1. 4H-SiC in P63mc, (10-10) surface, 8.0 Å film, hydrogen-capped: DFT-PBE ionization potential 5.03 eV